Computed values

Rb2MnF5 (P4/mmm), substitutional lead impurity at the manganese site (Pb_Mn), 1 in 4 by r²SCAN -> computed energy gap between occupied and unoccupied states 0.389 eV
Hf2Sn2S5Se3 (P3m1), neutral Hf interstitial, 48-atom cell by HSE06+D3(BJ) -> computed energy gap between occupied and unoccupied states 0.000 eV
MgZn2S3 (P6_3mc), substitutional chlorine impurity at the sulfur site (Cl_S) (next to 3 Mg and 1 Zn), 16.7% Cl by GGA-PBEsol -> computed energy gap between occupied and unoccupied states 0.000 eV
RuAl2 (Fddd), Br substituting for Ru, 1 in 8 by vdW-DF-cx -> computed energy gap between occupied and unoccupied states 0.000 eV
vysotskite (PdS), substitutional chlorine impurity at the sulfur site (Cl_S), 1 in 16 by r²SCAN -> computed energy gap between occupied and unoccupied states 0.000 eV
Mg5VO6 (C2/m), neutral magnesium vacancy (Vac_Mg) (site 3 of 3), 36-atom cell by DSH -> computed energy gap between occupied and unoccupied states 2.748 eV, total magnetic moment per cell 7 μ_B, largest local magnetic moment (spin contribution) 2.375 μ_B
Li2CrO2F (P-3m1), substitutional mercury impurity at the lithium site (Hg_Li), 1 in 8 by HSE (remark: not the ground state) -> computed energy gap between occupied and unoccupied states 1.156 eV, total magnetic moment per cell 13 μ_B, largest local magnetic moment (spin contribution) 2.642 μ_B
Sn3O4 (P2_1/c), substitutional iridium impurity at the tin site (Ir_Sn) (6-fold site), 1 in 12 by HSE -> computed energy gap between occupied and unoccupied states 1.459 eV, total magnetic moment per cell 1 μ_B, largest local magnetic moment (spin contribution) 0.595 μ_B